Computed values

monoclinic GeSi<sub>2</sub>N<sub>4</sub> in Pm, neutral antisite germanium on the silicon sublattice (GeSi) (site 3 of 4), 28-atom cell, from the pure elements
functional: WC
remark: doubtful: it includes the strain energy of another functional's geometry
defect formation energy: 2.42 eV

ZB GaAs
functional: vdW-DF-C09
calculated minimum direct band gap: 0.261 eV
expt.: band gap = 1.4 eV (cubic, 298 K)

HfSnS4 in C2/m, sheet, 2 layers
functional: HSE06 hybrid DFT
remark: doubtful: the k-points may have missed a band edge, or a crossing of bands
calculated energy gap: 1.09 eV

monoclinic VW<sub>3</sub>Ge<sub>2</sub>Si<sub>6</sub>(100) in C2/m, 3.9 Å film
functional: DFT (PBEsol)
surface energy σ: 2.21 J/m²

tetragonal CoCdAs in P4/nmm
functional: MACE-MPA-0 (machine-learned potential)
remark: without LO-TO splitting
highest optical phonon frequency at Γ: 212 cm-1

zinc-blende GaP(110) in F-43m, 5.8 Å film
functional: HSE06@PBE
calculated energy gap: 1.14 eV
expt.: GaP (F-43m): band gap = 2.24 eV (p-type)

orthorhombic Ba<sub>2</sub>TiSnO<sub>6</sub> in Amm2, neutral tin vacancy defect (VSn), 40-atom cell
functional: WC
net spin magnetic moment per cell: 4 Bohr magnetons
largest on-site spin moment: 0.332 Bohr magnetons

orthorhombic PtPdSi<sub>2</sub>(010) in Pmc2<sub>1</sub>, 6.1 Å film
functional: DFT (PBE)
work function: 4.89 eV

Hf2ZrS4Te2 in C2/m, sheet, 1 layer
functional: PBE+D3(BJ)
formation energy: -1.29 eV/atom

monoclinic NbWS<sub>2</sub>Se<sub>2</sub> in Cm
functional: PBE+D3(BJ)
V/N: 19.0 Å³/atom

delafossite PdCoO<sub>2</sub>, copper atom occupying a palladium lattice site (CuPd), 25% Cu
functional: WC
density of states within about 0.4 eV of the Fermi energy: 0.326 states/eV per atom

monoclinic Pd<sub>2</sub>SiGe(001) in P2<sub>1</sub>, 21.4 Å film
functional: PET-OMat-S (machine-learned potential)
surface energy σ: 0.73 J/m²

CsCl-type CsI(110) in Pm-3m, 6.6 Å film
functional: PET-OMAD-S (machine-learned potential)
surface energy σ: 0.11 J/m²

orthorhombic SnSi<sub>2</sub>C<sub>3</sub>(100) in Imm2, 8.1 Å film
functional: PET-MAD-S 1.6 (machine-learned potential)
surface energy σ: 2.44 J/m²

alpha-SnO in P4/nmm, sheet, 3 layers
functional: PBE+D3
VBM depth below vacuum: 4.29 eV
expt.: SnO (P4/nmm): ionisation energy = 4.65 eV (film, p-type, measured in air, photoelectron spectroscopy in air)

trigonal Ag<sub>5</sub>Pb<sub>2</sub>O<sub>6</sub> in P-31m, neutral antisite lead on the silver sublattice (PbAg) (6-fold site), 26-atom cell
functional: SCAN
density of states within about 0.4 eV of the Fermi energy: 0.174 states/eV per atom

LiZn, film, in (111) orientation,, about 14 Å thick, with Mg for the outermost Li
functional: DFT (PBE)
work function: 3.11 eV

TiFeB2 in Pmn21
functional: AM05
remark: not the ground state
magnetic moment per atom: 0.29 μB per atom

orthorhombic HfSiTe<sub>4</sub> in Cmc2<sub>1</sub>
functional: mBJ
remark: doubtful
electron band mass: 0.36 m_0

rock-salt NaF(001) in Fm-3m, 11.4 Å film
functional: HSE06@PBE
E<sub>vac</sub> − E<sub>CBM</sub>: 0.83 eV

orthorhombic TiSiGe(110) in F222, 8.4 Å film
functional: PW91
work function: 4.04 eV

sphalerite-type CdSe(110), 11.0 Å film
functional: Stillinger-Weber (force field)
surface energy σ: 0.78 J/m²

orthorhombic BaSrZrTiO<sub>6</sub> in Pmmm
functional: DFT (PBEsol)
remark: doubtful: the cell and its end members may not have kept one structure
mixing energy relative to Ba<sub>2</sub>ZrTiO<sub>6</sub> and Sr<sub>2</sub>ZrTiO<sub>6</sub> in the P4/mmm structure: 1.917 meV atom⁻¹

tetragonal MgCdSi<sub>2</sub>As<sub>4</sub> in I-4
functional: r²SCAN+D3(BJ)
directionally averaged hole effective mass (harmonic mean): 0.250 m_0